Simulation summary

At the r2SCAN shifted to the HSE06 gap level, Tl$_4$LaNp$_3$O$_{12}$ in Im$\bar{3}$m shows an onset of direct absorption at 10 per μm of 3.10 eV, a direct absorption at 589 nm of 0.00 per μm and an efficiency of an ideal solar cell 0.5 μm thick by direct absorption of 4.4 %. At the r2SCAN level, HfTi$_3$Sb$_2$As$_2$ in P3m1 shows a bulk modulus of 114 GPa. At the r2SCAN level, Sc$_4$Pd$_2$AuZn in R$\bar{3}$m shows a resistivity times mean free path along worst axis of 12.6 ×10⁻¹⁶ Ω m². At the r2SCAN+U level, MgV$_2$(PO$_4$)$_2$ in C2/c shows a mean Bader basin volume (Mg) of 5.2 Å³, a mean Bader basin volume (V) of 10.9 Å³, a mean Bader basin volume (P) of 2.7 Å³ and a mean Bader basin volume (O) of 14.3 Å³. According to r2SCAN+rVV10, C$_{13}$H$_{13}$Cl$_3$N$_2$OPt in P$\bar{1}$ has a mean Bader basin volume (N) of 11.8 Å³, a mean Bader basin volume (H) of 6.0 Å³, a mean Bader basin volume (Pt) of 14.1 Å³, a mean Bader basin volume (C) of 10.0 Å³, a mean Bader basin volume (O) of 17.7 Å³ and a mean Bader basin volume (Cl) of 31.0 Å³. According to r2SCAN, MoAuAl$_2$ in P4/mmm has a mean interband ε2 from 800 to 2500 nm of 13. According to r2SCAN+rVV10 shifted to the HSE06 gap, CuSb$_6$O$_8$(SO$_4$)$_2$ in P$\bar{1}$ has a refractive index at long wavelengths of 1.98, an electronic permittivity of 3.91, a refractive index at 589 nm of 2.04, a birefringence at long wavelengths of 0.095, a birefringence at 589 nm of 0.142 and a Abbe number of 17. According to r2SCAN+rVV10, EuAuSb in P6$_3$/mmc has a field gradient Vzz (Eu) of 0.84 ×10²¹ V/m², a field gradient's asymmetry (Eu) of 0.00, a quadrupole coupling size (Eu) of 18.4 MHz, a highest NQR line (Eu) of 5.51 MHz, a field gradient Vzz (Sb) of -24.1 ×10²¹ V/m² and a field gradient's asymmetry (Sb) of 0.00.